With DFT-r2SCAN, we obtain for the beryllium–zinc complex (Be_Al–Zn_Al) in wurtzite AlN (space group P63mc, #186) (ground-state configuration in each charge state) (remark: the pair may not be bound; not checked against measurements) a relaxation volume of the defect with charge -2, electron chemical potential at the VBM of 0.4 Å3, a ΔV_rel (q = -2, EF = EC) of -13.1 Å3, a biaxial strain coefficient of the formation energy ((001) plane, tensile strain positive) in charge state -2, Fermi energy at the valence-band maximum of -207 meV/%, a rate of change of the formation energy with uniaxial-stress tensile strain along [100], q = -2, Fermi energy at the valence band edge, lowest value over orientations of -76 meV/% and a max. dE_f/dε over orientations (uniaxial stress ∥ [100], tensile ε > 0, q = -2, EF = E_VBM) of -73 meV/%.
With BEEF-vdW on rev-vdW-DF2 geometries, we obtain for an ordered monolayer of the carboxylic acid C13H23F3O2 (R-COOH → RCOO* + ½ H2, R = 12,12,12-trifluorododecyl) on uncoated TiN(100) substrate (coverage 3.2 molecules nm⁻², 2 per surface cell) (remark: not checked against measurements) an energy change per molecule on reaction of the gas with the uncoated surface (negative if energy is released) of -2.84 eV and a work function of the bare surface of 3.14 eV.
Calculations on the vacancy–hydrogen complex (v_Hf–H_i) in m-HfO2 (spin state with total moment 0 μB for defect charge +1 and 1 μB for defect charge 0, metastable form of the defect at charge 0) with DD-r²SCAN yield a (+1/0) level relative to the valence band maximum of 1.92 eV and a (+1/0) level's depth below the conduction band minimum of 4.66 eV.
With ωB97M-V//ωB97X-D3(BJ), we obtain for the vapor-phase oxidative addition (OA) step IrH(PF3)3 + HCl → IrH2Cl(PF3)3 an Eckart transmission coefficient for the highest-energy transition state at 100 °C of 1, an Eckart transmission coefficient for the highest-energy transition state at 200 °C of 1, an Eckart transmission coefficient for the highest-energy transition state at 300 °C of 0.99 and an Eckart transmission coefficient for the highest-energy transition state at 400 °C of 0.99.